Ti3Rh2In3 [P-62m], spin-orbit: if heavy | DFT-r2SCAN | phonon-limited resistivity at 300 K along the most conductive direction (r2SCAN, with any spin-orbit correction): 29.56 μΩ cm | ρ<sub>max</sub>/ρ<sub>min</sub> over directions (r2SCAN, SOC-corrected where applicable): 3.35 | electrical resistivity due to phonon scattering at 77 K in the Ziman approximation, using r2SCAN with any correction for spin-orbit interaction: 7.92 μΩ cm | phonon-limited temperature coefficient of resistivity α (300 K): 0.366 % per K | τ<sub>Drude</sub> (300 K, r2SCAN, SOC-corrected where applicable): 14.1 fs | plasma frequency (r2SCAN, with any SOC correction): 2.50 eV
CuZr2S4 [Fd-3m] | G0W0@r2SCAN | G0W0 quasiparticle lifetime of electrons 2 eV above the Fermi level: 1.9 fs | G0W0 electron inelastic mean free path at 2 eV: 0.5 nm | G0W0 electron inelastic mean free path at 5 eV: 0.8 nm | τ<sub>h</sub> at 2 eV (G₀W₀): 11.6 fs | hole IMFP at 2 eV (G0W0): 1.7 nm
(11-20) rhombohedral Tb<sub>7</sub>NiI<sub>12</sub> surface [R-3, rhombohedral] | DFT-r2SCAN (remark: 4f levels left out) | ionization potential: 4.03 eV
(110) tetragonal ScHf<sub>4</sub>TaGe<sub>4</sub> surface [P4/m, tetragonal] | DFT-r2SCAN | E<sub>vac</sub> − E<sub>F</sub>: 4.18 eV
(103) tetragonal SrRh<sub>2</sub>P<sub>2</sub> surface [I4/mmm, tetragonal] | DFT-PBEsol | E<sub>vac</sub> − E<sub>F</sub>: 3.97 eV
tetragonal BaLa<sub>2</sub>O<sub>2</sub> [I4/mmm, tetragonal] | DFT-r2SCAN | magnetization M: 0.00 μB per atom
Cu2InAlSeS3 [P1] | DFT-r2SCAN | κ<sub>L</sub> along a at 300 K (BTE, r2SCAN): 5.70 W/m-K | b-axis lattice thermal conductivity at 300 K from the Boltzmann transport equation with r2SCAN: 5.48 W/m-K | lattice thermal conductivity along the c axis at 300 K (BTE, r2SCAN): 5.54 W/m-K | phonon mean free path at 50% cumulative lattice thermal conductivity at 300 K (BTE, r2SCAN): 168.9 nm | direction-averaged phonon thermal conductivity of the isotopically pure crystal at 300 K from the Boltzmann transport equation with r2SCAN: 5.61 W/m-K | four-phonon contribution to the total scattering rate of heat-carrying phonons at 300 K (BTE, r2SCAN): 13.8 %
orthorhombic LaTaO<sub>4</sub> [Pbcm, orthorhombic] | r2SCAN+rVV10 | density ρ: 7.75 g/cm³ | energy relative to competing phases: 21 meV/atom | cohesive energy (E<sub>coh</sub>): 7.54 eV per atom
rhombohedral LiSmS<sub>2</sub> [R-3m, rhombohedral], temperature: 300 | Boltzmann equation in PBEsol | mean relative phonon linewidth at 300 K (BTE, PBEsol): 10.00 %
orthorhombic La<sub>3</sub>BiO<sub>7</sub> [Cmcm, orthorhombic] | MPB, on r2SCAN with the gap of HSE06 | short-wavelength limit of anomalous group-velocity dispersion in a waveguide: 712 nm
MgAs2 [I4122], temperature: 300, grain: 1 | Boltzmann equation in r2SCAN | isotropic average of the lattice thermal conductivity tensor at 300 K (Boltzmann transport, r2SCAN meta-GGA): 7.22 W/m-K | lowest directional κ<sub>L</sub> at 300 K (r2SCAN, phonon BTE): 6.25 W/m-K | κ<sub>L</sub> anisotropy (max/min) at 300 K from the r²SCAN phonon BTE: 1.47 | average phonon linewidth-to-frequency ratio at 300 K from the Boltzmann transport equation with r2SCAN: 0.82 % | relative coherence contribution to the lattice thermal conductivity at 300 K (BTE, r2SCAN): 1.23 % | average lattice thermal conductivity at 300 K for a grain size of 1 nm (BTE, r2SCAN): 0.501 W/m-K
hexagonal LiBaSb [P6<sub>3</sub>/mmc, hexagonal] | r2SCAN+rVV10 | formation energy: -1.15 eV per atom
YPd2B2C [I4/mmm] | DFT-r2SCAN | cell volume per atom: 12.7 Å³ per atom
orthorhombic Li<sub>5</sub>Sr<sub>2</sub>Al<sub>5</sub> [Pmmm, orthorhombic] | r2SCAN+rVV10 | bulk modulus B: 37 GPa
triclinic La<sub>2</sub>Si<sub>3</sub>O<sub>9</sub> [P-1, triclinic] | DFT-HSE06 | calculated E<sub>g</sub>^dir: 6.26 eV
orthorhombic Mg<sub>5</sub>Se<sub>4</sub>S [Immm, orthorhombic] | DFT-HSE06 | cell volume per atom: 19.9 Å³ per atom
hexagonal K<sub>3</sub>Se<sub>2</sub>S [P-62m, hexagonal] | strained cells' stresses (r2SCAN) | longitudinal modulus M passed to AMSET: 32 GPa
tetragonal BaFeO<sub>4</sub> [I4<sub>1</sub>/a, tetragonal] | DFT-r2SCAN | density ρ: 4.61 g/cm³ | energy relative to competing phases: 29 meV/atom | cohesive energy (E<sub>coh</sub>): 4.87 eV per atom
CaZrMn4Si4 [P4/mmm] | DFT-r2SCAN | cell volume per atom: 15.3 Å³ per atom
cubic Ba<sub>3</sub>SbO [Pm-3m, cubic] | r2SCAN+rVV10 | shear modulus: 26 GPa | tensile modulus: 66 GPa
orthorhombic MnFe<sub>2</sub> [Cmcm, orthorhombic] | DFT-r2SCAN | formation energy: 0.16 eV per atom
orthorhombic Mg<sub>2</sub>ZnSeS<sub>2</sub> [Cmc2<sub>1</sub>, orthorhombic] | r2SCAN, at 300 K with vibrations | vibrationally corrected r²SCAN volume at 300 K: 22.93 Å³ per atom
triclinic AgI<sub>4</sub> [P1, triclinic] | r2SCAN+rVV10 | calculated E<sub>g</sub>: 1.10 eV
BaCa2P2 [P-3m1] | DFT-HSE06 | calculated E<sub>g</sub>^dir: 2.25 eV | calculated SOC-corrected band gap: 2.16 eV
orthorhombic PbHo₂O₂ [Cmcm], temperature: 300 | DFT-HSE06 | four-phonon scattering fraction for heat-carrying phonons at 300 K (BTE, HSE06): 12.1 % | Λ<sub>50</sub> at 300 K (phonon BTE, HSE06): 9.7 nm
(105) tetragonal YCo<sub>2</sub>B<sub>2</sub> surface [I4/mmm, tetragonal], spin-paired calculation | DFT-r2SCAN | E<sub>surf</sub>: 2.30 J m⁻²
B2 ScAl | r2SCAN+rVV10 | shear modulus: 48 GPa | tensile modulus: 121 GPa
orthorhombic CuCdAlTe<sub>3</sub> [C222<sub>1</sub>, orthorhombic] | DFT-r2SCAN | bulk modulus B: 50 GPa
SrCd3O4 [Cmmm] | r2SCAN0 | magnetization M: 0.00 μB per atom
orthorhombic LaGaTe<sub>2</sub> [Pmc2<sub>1</sub>, orthorhombic] | DFT-HSE06 | cell volume per atom: 31.4 Å³ per atom
(210) monoclinic Zn<sub>2</sub>SnGeN<sub>4</sub> surface [Pc, monoclinic] | DFT-r2SCAN (remark: may be polar) | E<sub>surf</sub>: 1.70 J m⁻²
rhombohedral YHf<sub>3</sub>N<sub>4</sub> [R-3m, rhombohedral] | DFT-r2SCAN | density ρ: 11.57 g/cm³ | energy relative to competing phases: 26 meV/atom | cohesive energy (E<sub>coh</sub>): 7.22 eV per atom | DOS at the Fermi level: 0.27 per eV per atom